Simulation summary

r²SCAN run on MgZn₄O₅ (space group R3̄m) (remark: doubtful) finished: direction-averaged hole mass m_h (harmonic mean) = 1.111 m0
GGA-PBE run on Co2ZnO3 (space group C2/m), spins alternating (010) planes finished: density of states N(E) averaged over approximately E_F ± 0.4 eV = 0.942 states/eV per atom, maximum spin magnetic moment on a single atom = 2.417 μ_B, energy difference ΔE relative to the calculation started from ferromagnetic (FM) order = 84.50 meV per Co atom
GGA-PBE run on HgHF (space group F-43m) finished: direction-averaged hole mass m_h (harmonic mean) = 0.808 m0
r²SCAN run on GaAl₃Sb₂As₂ (space group Pm) finished: min. As–1NN distance = 2.464 Å, maximum distance from As to its first-shell neighbors = 2.507 Å
vdW-DF run on Li₂FeO₃ (space group C2/m), +1% isotropic strain within the (001) plane finished: density of states N(E) averaged over approximately E_F ± 0.4 eV = 0.418 states/eV per atom, maximum spin magnetic moment on a single atom = 1.700 μ_B
GGA-PBE run on Mn₂Fe₂PdNi₃ (space group Pmmm), +1.5% uniaxial strain parallel to [010] finished: calculated band gap = 0.00 eV
GGA-PBEsol run on FeCoMnNi (space group Pmmm), in the FeCoPtNi lattice finished: magnetic moment per atom = 1.87 μB per atom; vs observed: unstrained FeCoMnNi (fcc, Fm-3m): saturation moment per atom 0.19 μB (as-cast, not at 0 K)
PET-OMAD-S (machine-learned potential) run on Hf₆CN₃ (space group Pm) finished: lowest Γ-point phonon frequency excluding acoustic modes (imaginary reported as negative) = 87.96 1/cm
PBEsol+D3(BJ) run on Zn6SSe3Te2 (space group P3m1) (remark: doubtful: it includes the strain energy of another functional's geometry) finished: formation energy = -0.50 eV/atom
PET-OMAD-S (machine-learned potential) run on GaAlN₂ (space group Cm) finished: formation energy = -1.05 eV/atom
GGA-PBEsol run on digallium pentatelluride (space group I4/m) (remark: doubtful) finished: static relative permittivity = 25.5
r²SCAN run on YBi₂ (space group Cmcm) finished: mass per unit volume = 9.427 g/cm^3, mean NN distance = 3.242 Å, lattice parameter a = 4.484 Å, b = 17.32 Å, lattice parameter c = 4.597 Å, mean bond length between the Y site and its 12 nearest neighbours = 3.558 Å
DFT-LDA run on Mg2CeCu9 (space group P63/mmc), -2% biaxial strain in the (11-20) plane finished: average volume per atom = 13.3 Å^3/atom
PET-OMAD-S (machine-learned potential) run on Mg₃P (space group Pm3̄m) (remark: without LO-TO splitting) finished: highest Γ-point phonon frequency = 319 1/cm
GGA-PBE run on PbZn₃Se₂Te₂ (space group Cm), +2.4% isotropic strain within the (010) plane finished: calculated smallest direct gap = 1.095 eV
r²SCAN run on Au₂CuSn (space group P4mm) finished: density of states N(E) averaged over approximately E_F ± 0.2 eV = 0.263 states/eV per atom